PBEsol run on VTaSi2As2 in P4mm finished: lattice parameter along the a axis = 3.424 Å, length of lattice vector c = 7.631 Å